crystal; system; method; remark; result
polar o-phase (Pca21) ZrO2 (011) film with 8 layers of metal ions and vacuum on both sides; polar c axis, F⁻ adsorption on the positive face and F-for-O substitution on the negative face, 1 of each per 38 Å² surface cell; r2SCAN+rVV10; not checked against measurements; "surface energy (mean of both faces, relative to the crystal and free HF and H2O at 0 K) 1.12 J/m2; energy relative to the bulk monoclinic (P21/c) phase and free HF and H2O at 0 K 365.7 meV per cation; energy of the crystal that it was cut from relative to the bulk monoclinic (P21/c) phase 34.8 meV per cation; vacuum level at the polarization's positive face minus that at its negative face 1.96 eV"
t-HfO2 (101) slab in vacuum (P42/nmc, 5 cation layers); indices based on a 3.6 × 3.6 × 5.2 Å unit cell, F substituted for 1 O per 45 Å² on each face, 2 F per O removed; LDA on r2SCAN+rVV10 geometries; "not checked against measurements; it may have no barrier to the lower form; only metastable"; "surface energy (mean of both faces, relative to the crystal and free HF and H2O at 0 K) 0.54 J/m2; energy relative to the bulk monoclinic (P21/c) phase and free HF and H2O at 0 K 265.4 meV per cation; energy change from the bare film (per O replaced by 2 F, taking up HF and giving off H2O, negative if favorable) -2.614 eV; magnitude of the difference between its faces' vacuum levels 0.00 eV"